Formula & Space group & Method & ε_∞ (r2SCAN) \\
\hline
ZnCd2Se3 & Imm2 & r²SCAN & 6.56 \\